Simulation summary

AgMgPd2 (space group I4/mmm, #139) | r2SCAN with the RPA's correction | average vacancy-set energy with RPA correction: 1.51 eV
Co5Ni (space group P-62m) | r2SCAN with the RPA's correction | average vacancy-set energy with RPA correction: 2.23 eV
Nb2Si (space group I4/mcm, #140) | r2SCAN with the RPA's correction | average vacancy-set energy with RPA correction: 2.87 eV
AlMnNi6 (space group P4/mmm, #123) | r2SCAN with the RPA's correction | average vacancy-set energy with RPA correction: 1.63 eV
D03 Fe3Ni | r2SCAN with the RPA's correction | average vacancy-set energy with RPA correction: 1.25 eV
Fe2HoSi2 (space group I4/mmm, #139) | r2SCAN with the RPA's correction | average vacancy-set energy with RPA correction: 2.39 eV
FeCo5 (space group Cmmm) | r2SCAN with the RPA's correction | average vacancy-set energy with RPA correction: 1.99 eV
AuHg (space group P63/mmc, #194) | r2SCAN with the RPA's correction | average vacancy-set energy with RPA correction: 1.00 eV
orthorhombic divanadium carbide | r2SCAN with the RPA's correction | average vacancy-set energy with RPA correction: 3.32 eV
Cu3Au-type Pt3Sc | r2SCAN with the RPA's correction | average vacancy-set energy with RPA correction: 2.11 eV
Ga2NaPt3 (space group P6/mmm, #191) | r2SCAN with the RPA's correction | average vacancy-set energy with RPA correction: 1.30 eV
D022 Pd3Ta (space group I4/mmm, #139) | r2SCAN with the RPA's correction | average vacancy-set energy with RPA correction: 2.01 eV